First-principles data

With r²SCAN, we obtain for ScTiAs2 (R-3m) a quadrupole coupling size (Ti) of 6.62 MHz, a highest NQR line (Ti) of 1.42 MHz, a field gradient Vzz (As) of -0.69 ×10²¹ V/m², a field gradient's asymmetry (As) of 0.00, a quadrupole coupling size (As) of 5.16 MHz and a highest NQR line (As) of 2.58 MHz.
Calculations on VCr2Mn (Immm) with r²SCAN yield a quadrupole coupling size (Cr) of 0.528 MHz, a highest NQR line (Cr) of 0.265 MHz, a field gradient Vzz (Mn) of -2.02 ×10²¹ V/m², a field gradient's asymmetry (Mn) of 0.88, a quadrupole coupling size (Mn) of 16.1 MHz and a highest NQR line (Mn) of 4.34 MHz.